Simulation summary

gas-phase dissociative ionization e⁻ + TaCl4(Me-amd) → TaCl3(Me-amd)⁺ + Cl + 2 e⁻, Me-amd: N,N'-dimethylacetamidinato by r2SCAN-D4//ωB97X-D3(BJ) (remark: not checked against measurements) -> thermodynamic energy threshold E_thr at 0 K 9.84 eV
gas-phase dissociative ionization e⁻ + Hf(MeCp)Me → Hf(MeCp)⁺ + CH3 + 2 e⁻ by CCSD(T)//ωB97X-D3(BJ) (remark: not checked against measurements; a ground state's spin is unsure) -> thermodynamic energy threshold E_thr at 0 K 9.00 eV
gas-phase ion-pair formation e⁻ + TeCl(NMe2) → TeCl⁻ + NMe2⁺ (rearranged) + e⁻ by B2GP-PLYP-D3(BJ)//ωB97X-D3(BJ) (remark: not checked against measurements) -> thermodynamic energy threshold E_thr at 0 K 5.47 eV
the gas-phase dissociative electron attachment e⁻ + GaMe(NEt2) → Ga(NEt2) + CH3⁻ by CCSD(T)//ωB97X-D3(BJ) (remark: not checked against measurements) -> thermodynamic energy threshold E_thr at 0 K 1.03 eV
gas-phase dissociative electron attachment e⁻ + CrCp(CO)(NO) → CrCp(CO) + NO⁻ by ωB97M-V//ωB97X-D3(BJ) (remark: not checked against measurements; spin-contaminated) -> thermodynamic energy threshold E_thr at 0 K 1.65 eV
gas-phase dissociative electron attachment e⁻ + SnH₃(hmds) → SnH₃ + hmds⁻, hmds: bis(trimethylsilyl)amido by B2GP-PLYP-D3(BJ)//ωB97X-D3(BJ) (remark: not checked against measurements) -> thermodynamic energy threshold E_thr at 0 K 0.95 eV
gas-phase dissociative electron attachment e⁻ + LaH(tBu)2 → LaH(tBu)⁻ + tBu by B2GP-PLYP-D3(BJ)//ωB97X-D3(BJ) (remark: not checked against measurements) -> thermodynamic energy threshold E_thr at 0 K 1.79 eV
gas-phase dissociative ionization e⁻ + NbCl4(SMe) → NbCl4 + SMe⁺ (rearranged) + 2 e⁻ by B2GP-PLYP-D3(BJ)//ωB97X-D3(BJ) (remark: not checked against measurements) -> thermodynamic energy threshold E_thr at 0 K 10.20 eV
the gas-phase dissociative ionization e⁻ + TaO(OH)(OtBu)2 → Ta(OH)(OtBu)2 + O⁺ + 2 e⁻ by r2SCAN-D4//ωB97X-D3(BJ) (remark: not checked against measurements) -> thermodynamic energy threshold E_thr at 0 K 21.96 eV
gas-phase dissociative ionization e⁻ + ScH(iPr)2 → ScH(iPr) + iPr⁺ + 2 e⁻ by r2SCAN-D4//ωB97X-D3(BJ) (remark: not checked against measurements) -> thermodynamic energy threshold E_thr at 0 K 9.97 eV
the gas-phase dissociative ionization e⁻ + MnCp(CO)2(N2) → MnCp(CO)2⁺ + N2 + 2 e⁻ by PBE0-D3(BJ)//ωB97X-D3(BJ) (remark: a ground state's spin is unsure) -> thermodynamic energy threshold E_thr at 0 K 7.61 eV
gas-phase dissociative electron attachment e⁻ + Sc(NH2)(OiPr)2 → Sc(OiPr)2⁻ + NH2 by r2SCAN-D4//ωB97X-D3(BJ) (remark: not checked against measurements) -> thermodynamic energy threshold E_thr at 0 K 3.54 eV
gas-phase dissociative ionization e⁻ + Ni(OH)(dmap) → Ni(dmap)⁺ + OH + 2 e⁻, dmap: 1-dimethylamino-2-propoxo by r2SCAN-D4//ωB97X-D3(BJ) (remark: not checked against measurements) -> thermodynamic energy threshold E_thr at 0 K 10.50 eV
gas-phase dissociative electron attachment e⁻ + ScEt2(OH) → ScEt2 + OH⁻ by PBE0-D3(BJ)//ωB97X-D3(BJ) (remark: not checked against measurements) -> thermodynamic energy threshold E_thr at 0 K 3.91 eV
the gas-phase dissociative ionization e⁻ + ScCl2(OSiMe3) → ScCl(OSiMe3)⁺ (rearranged) + Cl + 2 e⁻ by ωB97M-V//ωB97X-D3(BJ) (remark: not checked against measurements) -> thermodynamic energy threshold E_thr at 0 K 11.33 eV
gas-phase dissociative ionization e⁻ + Cr(CO)4(PMe3) → Cr(CO)4 + PMe3⁺ + 2 e⁻ by B2GP-PLYP-D3(BJ)//ωB97X-D3(BJ) (remark: not checked against measurements) -> thermodynamic energy threshold E_thr at 0 K 9.99 eV
gas-phase dissociative ionization e⁻ + GaCl2(NMe3) → GaCl2⁺ + NMe3 + 2 e⁻ by CCSD(T)//ωB97X-D3(BJ) (remark: not checked against measurements) -> thermodynamic energy threshold E_thr at 0 K 9.44 eV
gas-phase dissociative electron attachment e⁻ + ScCp2(SH) → ScCp2 + SH⁻ by ωB97M-V//ωB97X-D3(BJ) (remark: not checked against measurements) -> thermodynamic energy threshold E_thr at 0 K 1.52 eV
gas-phase dissociative ionization e⁻ + Sb(NMe2)2 → Sb(NMe2) + NMe2⁺ (rearranged) + 2 e⁻ by PBE0-D3(BJ)//ωB97X-D3(BJ) (remark: not checked against measurements; a ground state's spin is unsure) -> thermodynamic energy threshold E_thr at 0 K 7.88 eV
gas-phase dissociative attachment (e + Cr(CO)₅(N₂) → N₂ + Cr(CO)₅⁻) by B2GP-PLYP-D3(BJ)//ωB97X-D3(BJ) (remark: not checked against measurements; spin-contaminated) -> thermodynamic energy threshold E_thr at 0 K -0.69 eV
the gas-phase dissociative ionization e⁻ + MnCp(C2Me2)(CO) → Mn(C2Me2)(CO)⁺ + Cp + 2 e⁻, C2Me2: 2-butyne by ωB97M-V//ωB97X-D3(BJ) (remark: not checked against measurements; a ground state's spin is unsure) -> thermodynamic energy threshold E_thr at 0 K 8.93 eV
gas-phase dissociative electron attachment e⁻ + CrO2(NEtMe)2 → CrO2(NEtMe) + NEtMe⁻ by B2GP-PLYP-D3(BJ)//ωB97X-D3(BJ) (remark: not checked against measurements; the double hybrid and the other functionals disagree; spin-contaminated) -> thermodynamic energy threshold E_thr at 0 K 3.87 eV
the gas-phase dissociative ionization e⁻ + Si(OMe)3(Me-amd) → Si(OMe)3⁺ + Me-amd + 2 e⁻, Me-amd: N,N'-dimethylacetamidinato by r2SCAN-D4//ωB97X-D3(BJ) (remark: not checked against measurements) -> thermodynamic energy threshold E_thr at 0 K 10.25 eV
gas-phase dissociative ionization e⁻ + ScCp2(SH) → ScCp2 + SH⁺ + 2 e⁻ by ωB97M-V//ωB97X-D3(BJ) (remark: not checked against measurements) -> thermodynamic energy threshold E_thr at 0 K 14.17 eV